First-principles data

HSE06 run on H interstitial in amorphous In-W-Zn-O (In:W:Zn = 3:1:2), 155-atom cell, configuration 4, Fermi energy at the conduction band edge, ½H2 reference (remark: a learned potential made the glass; not checked against measurements) finished: min. E_f over sites (charge state +1) = -0.99 eV, formation energy E_f at the most favorable site for charge -1, with the -1 state restricted to the hydride = 0.13 eV
RPBE//rev-vdW-DF2 run on elementary step Si3H8* → SiH3SiH2SiH2* + H* on CoSi(100) (Co/Si termination, Si precoverage 13.7 nm⁻²), 1.17 nm² surface supercell (remark: not checked against measurements) finished: ΔE_r (each adsorbed species calculated separately) = -1.23 eV
harmonic transition-state theory on RPBE//rev-vdW-DF2 run on reaction Ru(C6H6)(chd)* → Ru(cyclo[CCHCHCHCHCH])(chd)* + H* on Al-terminated RuAl(100) precovered with 14.9 Al per nm², 1.61 nm² cell, chd: 1,3-cyclohexadiene (remark: the layer is metastable; may be too fast, as any rise to the separated fragments isn't counted; the reactant is unbound in this method, so this means little) finished: log10 k_f(200 °C) in s⁻¹ = 0.4, log10 k_f(300 °C) in s⁻¹ = 2.5, log10 k_f(400 °C) in s⁻¹ = 3.9
r2SCAN+rVV10//rev-vdW-DF2 run on the reaction CH3OH* → CH2OH* + H* on Mo(110) precovered with 2.9 (CH3)3CN per nm², 1.75 nm² cell (remark: not checked against measurements) finished: ΔE_r (each adsorbed species calculated separately) = -0.86 eV
r2SCAN on HSE06 geometries run on wurtzite ZnO (space group P6_3mc, no. 186), defect pair of S on the O site and N on the O site, charge +2, spin 1/2, about C1 symmetry, nucleus: Zn with 3 O at 1.92 to 1.95 Å and 1 S at 2.33 Å, 3.24 Å from the atom with the most spin finished: ⁶⁷Zn quadrupolar coupling constant C_Q = 25.9 MHz, net unpaired spin inside the atomic Voronoi polyhedron = 0.006 electrons
r2SCAN run on amorphous In-Ga-O with In:Ga = 1:2, Ga atom (with a share of the trapped electrons; neighbours O at 1.83, 1.84 and 1.92 Å; nearest metal In at 2.54 Å; 3.7 Å from the defect) at interstitial H (charge -1; as a hydroxyl; nearest metals Ga at 2.4 Å, Ga at 2.4 Å, Ga at 2.5 Å, In at 2.6 Å and Ga at 3.1 Å) (remark: not checked against measurements; a learned potential made the glass; metals trap two of the electrons, and in HSE06 such forms are almost never as stable as charge +1; includes a lasting rearrangement of the glass; without the cell's charged background, about 0.2 eV higher per unit of positive charge; with the core hole its sign may differ) finished: initial-state Ga 1s core-level binding energy shift relative to the Ga average in the defect-free film = -0.09 eV, Ga 1s binding energy shift in the initial-state approximation, relative to the same atom without the defect = 0.03 eV
r2SCAN run on Ni solute at the Σ13 (320)/[001] symmetrical tilt grain boundary of fcc Cu, solute on the Cu site 2.7 Å away from the interface plane, boundary area of 0.69 nm² per solute atom (remark: this method missed its lab check) finished: energy of the segregated solute minus that of the solute on a substitutional site in bulk Cu = 0.04 eV
rev-vdW-DF2 run on Rh(MeCp)(chd) adsorbed on Rh(211) precovered with 7.9 NH per nm², 1.78 nm² cell, chd: 1,3-cyclohexadiene (remark: this method missed its lab check on clean surfaces; an adsorbate's ring lies on the surface, and has nearly left its metal; it binds differently on the clean surface) finished: change in adsorption energy relative to the clean surface (positive = weaker binding) = 2.15 eV
r2SCAN+rVV10 on rev-vdW-DF2 geometries run on bare Al(111), ordered monolayer of the phosphonic acid C12H24F3O3P (R-PO(OH)2 → RPO3H* + ½ H2, R = 12,12,12-trifluorododecyl), 4.15 molecules per nm², 2 per cell (remark: not checked against measurements) finished: Φ_bare = 4.15 eV
HISS run on interstitial oxygen near the interface between amorphous HfO2 and the underlying amorphous InGa3Zn2O8, 5.9 Å into the amorphous InGa3Zn2O8 from interface 1, bonded to 1 Ga + 1 O + 1 Zn at charge 0, bonded to 3 Ga at charge -2 (remark: one site in one model; includes a wider rearrangement of the stack; the defect moves or rebonds away from this site; not converged with the cell's size; its depth differs with its charge; the same calculation in HSE06 missed its lab check) finished: effective correlation energy U_eff at charge state -1 = -1.41 eV
HSE06 run on wurtzite GaN (space group P6_3mc, no. 186), defect pair of a Ga vacancy and S on the N site, spin-3/2 defect with charge +1 in a roughly C_3v configuration (remark: the ground state is unsure) finished: combined contribution of all gallium atoms to the net spin magnetisation = -0.01 electrons, combined contribution of all nitrogen atoms to the net spin magnetisation = 2.91 electrons, combined contribution of all sulfur atoms to the net spin magnetisation = 0.10 electrons
PBEsol on r2SCAN geometries run on cubic AlOs (space group Pm-3m, no. 221), La diffusion by exchange with a vacancy, initial configuration La on Os site plus V(Os), ground-state pair has La shifted to the Al site (remark: the same calculation in r2SCAN missed its lab check; an upper bound) finished: Q at fixed vacancy concentration = 2.65 eV
LDA on r2SCAN+rVV10 geometries run on ferroelectric Pca2_1 ZrO2(001) film sandwiched between Mo(110) electrodes under short-circuit conditions, 8 cation planes thick, bcc Mo strained to fit the film, abrupt single-domain model, polarization counted from cubic fluorite, with 1/2 O added for each outermost cation at its top interface, at the bottom electrode (remark: the same calculation in r2SCAN+rVV10 missed its lab check; includes any change in the interface's bonding) finished: change in electron barrier height on polarisation reversal (pointing away from the electrode minus towards it) = -0.06 eV
r2SCAN+rVV10 run on wz-GaN:Ca,Nb with 8.33% Ca and 4.17% Nb as percentages of all cation sites, zero stress, one Ga42Ca4Nb2N48 SQS supercell, coherent switching path through the planar layered-hexagonal structure (remark: this method missed its lab check; real films switch at far lower fields) finished: E_c (intrinsic, max. path slope, forward) = 33.0 MV/cm, intrinsic coercive field from the maximum slope of the switching path, backward = 33.9 MV/cm
CCSD(T)//ωB97X-D3(BJ) run on reaction of TaCl2F3 with HCl to form TaCl3F2 and HF in the gas phase (remark: the same calculation in ωB97M-V missed its lab check on activation energies; the saddle lies below the separated products; its basis overbinds saddles with such heavy atoms, so the barrier is probably too low) finished: activation enthalpy at 298 K relative to the separated reactants on the singlet surface = 19.5 kJ/mol
HSE06 run on rutile GeO2 (space group P42/mnm), Gd on Ge's site (remark: not checked against measurements) finished: FWHM at 300 K of the luminescence from electron capture by a centre of charge 0 = 0.72 eV